B2GP-PLYP-D3(BJ)//ωB97X-D3(BJ) predicts that gaseous VCl3(NiPr2)⁺ (singlet, cation of: trichloro(diisopropylamido)vanadium) (remark: the ion is at best metastable) has an electronic energy of the triplet relative to the singlet of 1.56 eV.